Simulation summary

At the r²SCAN+rVV10 level, Au2SnTe3 in Imm2 shows an EFG V_zz (Sn) of -8.08 ×10²¹ V/m² and a Sn quadrupolar asymmetry parameter η_Q of 0.79.